{"formula": "pyrite-type N2Si", "case": "(001) slab, d_slab = 4.4 Å", "xc": "TASK", "E_vac − E_VBM [eV]": 5.71}
{"formula": "As2In5PSb2", "sg": "Imm2", "case": "(100) slab, d_slab = 8.8 Å", "xc": "HSE06", "E_vac − E_VBM [eV]": 5.21}
{"formula": "monoclinic GaTe", "sg": "C2/m", "case": "sheet, 1 layer", "xc": "r2SCAN+D3(BJ)", "E_vac − E_VBM [eV]": 5.21, "measured": "GaTe (C2/m): ionisation energy 4.95 eV"}
{"formula": "ReS4W", "case": "2D form", "xc": "HISS+SOC", "E_vac − E_VBM [eV]": 6.39}
{"formula": "O4SiSr2", "sg": "P2_1/m", "case": "(010) slab, d_slab = 14.2 Å", "xc": "HISS", "E_vac − E_VBM [eV]": 7.22}
{"formula": "HKO", "sg": "P2_1/c", "case": "(010) slab, d_slab = 9.8 Å", "xc": "optB88-vdW", "E_vac − E_VBM [eV]": 3.89}
{"formula": "CaO3Sr2", "sg": "P-3m1", "case": "(10-10) slab, d_slab = 12.3 Å", "xc": "optB86b-vdW", "E_vac − E_VBM [eV]": 3.30}
{"formula": "RbKMnF6", "sg": "F-43m", "case": "(110) surface, 5.9 Å film", "xc": "PBEsol", "E_vac − E_VBM [eV]": 6.98}
{"formula": "O3TiZn", "sg": "P-1", "case": "(001) slab, d_slab = 10.0 Å", "xc": "LDA", "E_vac − E_VBM [eV]": 7.71}
{"formula": "Y2ScGaN4", "sg": "C2/m", "case": "(010) surface, 6.5 Å film", "xc": "r2SCAN+D3(BJ)", "E_vac − E_VBM [eV]": 3.32}
{"formula": "Bi3S2Sb3Te7", "sg": "P1", "case": "2D form, 1-layer-thick film", "xc": "rVV10", "remark": "doubtful", "E_vac − E_VBM [eV]": 5.33}
{"formula": "NaLiBe2As2", "sg": "P-3m1", "case": "(11-20) surface, 5.7 Å film", "xc": "sX-LDA", "E_vac − E_VBM [eV]": 5.00}
{"formula": "F6NiPb", "sg": "R-3", "case": "(10-10) slab, d_slab = 6.0 Å", "xc": "r2SCAN+rVV10", "E_vac − E_VBM [eV]": 8.24}
{"formula": "Li2O3Pb", "sg": "C2/c", "case": "(010) slab, d_slab = 9.3 Å", "xc": "HSEsol", "E_vac − E_VBM [eV]": 6.53}
{"formula": "As2O6Ra", "sg": "P-31m", "case": "(10-11) slab, d_slab = 3.5 Å", "xc": "BEEF-vdW", "E_vac − E_VBM [eV]": 6.89}
{"formula": "HgMgSe2", "sg": "Cm", "case": "(010) slab, d_slab = 10.7 Å", "xc": "LDA", "E_vac − E_VBM [eV]": 5.94}
{"formula": "BCsH4", "sg": "F-43m", "case": "(001) slab, d_slab = 14.4 Å", "xc": "HSE06", "E_vac − E_VBM [eV]": 7.28}
{"formula": "SeTi", "sg": "Pnma", "case": "(110) slab, d_slab = 7.5 Å", "xc": "r2SCAN+SOC", "E_vac − E_VBM [eV]": 3.87}
{"formula": "NpOS", "sg": "P4/nmm", "case": "(100) slab, d_slab = 7.5 Å", "xc": "r2SCAN", "E_vac − E_VBM [eV]": 4.66}
{"formula": "Ti8Zn", "sg": "I4/mmm", "case": "(001) slab, d_slab = 3.9 Å", "xc": "HSE06", "E_vac − E_VBM [eV]": 3.73}
{"formula": "AuRb3Sn4", "sg": "Pmmn", "case": "(100) slab, d_slab = 17.7 Å", "xc": "PBEsol", "E_vac − E_VBM [eV]": 3.09}
{"formula": "Ca3SnSe4", "sg": "P4/mmm", "case": "(110) surface, 11.8 Å film", "xc": "SCAN+rVV10", "E_vac − E_VBM [eV]": 4.33}
{"formula": "Ba2MgAsSb", "case": "(100) film, about 10 Å thick (on the ordered crystal's own axes)", "xc": "PBEsol+D3(BJ)", "E_vac − E_VBM [eV]": 3.10}
{"formula": "Ba4ClSbTe2", "sg": "I4/mmm", "case": "(100) slab, d_slab = 3.4 Å", "xc": "N12", "E_vac − E_VBM [eV]": 2.76}